{"formula": "GaSb doped to 10^17.8 cm⁻³ with beryllium and grown at 700 °C with the anion chemical potential a fraction 1 of the way from the anion-poor to the anion-rich limit", "xc": "Our DFT code (r2SCAN)", "log10 of the holes per cm³": 17.93, "supersaturation [eV]": -1.04}
{"formula": "crystal of silicon grown at 1000 °C with boron impurities at a density of 10^20.4 cm⁻³", "xc": "VASP (PBEsol)", "log10 of the holes per cm³": 20.40, "acceptor level [eV]": 0.0263, "log10 of the compensating charge per cm³": 12.62, "supersaturation [eV]": 0.192}
{"formula": "GaAs doped to 10^16.7 cm⁻³ with zinc and grown at 1000 °C with the anion chemical potential a fraction 0.4 of the way from the anion-poor to the anion-rich limit", "xc": "Our DFT code (r2SCAN)", "log10 of the holes per cm³": 16.74, "log10 of the compensating charge per cm³": 12.59, "log10 of the solubility per cm³": 20.71, "supersaturation [eV]": -1.71}
{"formula": "ZnTe doped to 10^16.9 cm⁻³ with phosphorus and grown at 400 °C with the anion chemical potential a fraction 0.3 of the way from the anion-poor to the anion-rich limit", "xc": "VASP (PBEsol)", "log10 of the holes per cm³": 16.87, "acceptor level [eV]": 0.0447, "supersaturation [eV]": -0.599}
{"formula": "crystal of silicon grown at 1200 °C with gallium impurities at a density of 10^20.22 cm⁻³", "xc": "VASP (PBEsol with hybrid band edges)", "log10 of the holes per cm³": 20.22, "log10 of the solubility per cm³": 20.04, "supersaturation [eV]": 0.107}
{"formula": "CuGaS2:Be ([Be] = 10^19 cm⁻³, growth temperature 600 °C, anion share 1, Cu share 0.9)", "xc": "VASP (PBEsol)", "log10 of the holes per cm³": 20.60, "log10 of the compensating charge per cm³": 17.07, "supersaturation [eV]": -0.211}
{"formula": "GaAs, doped with 10^15.4 cm⁻³ Be, grown at 600 °C with anion share 0.5 and 10^−1 bar of hydrogen, annealed at 450 °C", "xc": "Our DFT code (r2SCAN)", "log10 of the holes per cm³": 15.40, "supersaturation [eV]": -1.45}
{"formula": "GaSb doped to 10^19.72 cm⁻³ with magnesium and grown at 700 °C with the anion chemical potential a fraction 0.8 of the way from the anion-poor to the anion-rich limit", "xc": "VASP (PBEsol)", "log10 of the holes per cm³": 19.74, "log10 of the compensating charge per cm³": 15.18, "log10 of the solubility per cm³": 20.09, "supersaturation [eV]": -0.169}
{"formula": "SiC (polytype 4H, dopant Al, dopant concentration 10^19.9/cm³, growth temp. 1900 °C, anion share 1)", "xc": "VASP (PBEsol with hybrid band edges)", "log10 of the holes per cm³": 17.46, "log10 of the compensating charge per cm³": 17.37, "supersaturation [eV]": -0.0464}
{"formula": "crystal of germanium grown at 900 °C with gallium impurities at a density of 10^20.5 cm⁻³", "xc": "HSE (25% exact exchange in Si, 33% in Ge) defect energies with mass action", "log10 of the holes per cm³": 20.50}
{"formula": "InP doped to 10^18.4 cm⁻³ with magnesium and grown at 1000 °C with the anion chemical potential a fraction 0.6 of the way from the anion-poor to the anion-rich limit", "xc": "VASP (PBEsol with hybrid band edges)", "log10 of the holes per cm³": 18.12, "acceptor level [eV]": 0.0331, "log10 of the solubility per cm³": 19.61, "supersaturation [eV]": -0.270}
{"formula": "4H polytype of SiC containing 10^20 Al dopant atoms/cm³ after 2200 °C growth in a 10^−1 bar hydrogen ambient with anion share 1 followed by annealing at 1200 °C", "xc": "VASP (PBEsol)", "remark": "hydrogen from H2 or its compound with the anion, whichever gives it the lower chemical potential", "log10 of the holes per cm³": 19.40, "acceptor level [eV]": 0.160, "supersaturation [eV]": -0.695}